We ran DFT-r2SCAN on Sr2AgIn3Al4 (P-4m2) and found that its density of states at the Fermi level is 0.24 per eV per atom.
When Ni5Ir2GaSi2 (P4/mbm) is calculated with DFT-r2SCAN, the density of states at the Fermi level is 0.70 per eV per atom.
We ran DFT-r2SCAN on tetragonal Ga2InIr3 (P4/mmm) and found that its density of states at the Fermi level is 0.29 per eV per atom.
When orthorhombic In9Rh4Mg11 (Cmmm) is calculated with DFT-r2SCAN, the density of states at the Fermi level is 0.38 per eV per atom.
When Sc4ZnIn3 (P4/mmm) is calculated with DFT-r2SCAN, the density of states at the Fermi level is 0.45 per eV per atom.
We ran r2SCAN+rVV10 on monoclinic BaRb2Cs3Br6 (C2/m) and found that its density of states at the Fermi level is 0.36 per eV per atom.
When ScNi8 (I4/mmm) is calculated with DFT-r2SCAN, the density of states at the Fermi level is 0.82 per eV per atom.
We ran DFT-r2SCAN on Ti6BTe2 (P-62m) and found that its density of states at the Fermi level is 1.08 per eV per atom.
We ran DFT-r2SCAN on tetragonal Al4IrCeSi2 (P4/mmm) and found that its density of states at the Fermi level is 0.31 per eV per atom.
We ran DFT-r2SCAN on BaAlSn2 (Cmcm) and found that its density of states at the Fermi level is 0.37 per eV per atom.
We ran DFT-r2SCAN on LaYPt4Sn2 (P-6m2) and found that its density of states at the Fermi level is 0.47 per eV per atom.
We ran DFT-r2SCAN on YNi2Sb2 (P4/nmm) and found that its density of states at the Fermi level is 0.39 per eV per atom.